Calculated properties

compound  symmetry  theory  refractive index at 589 nm (along a)  refractive index at 589 nm (along b)  refractive index at 589 nm (along c)
PaIrS4  Cccm  r²SCAN shifted to the HSE06 gap  3.59  3.44  4.04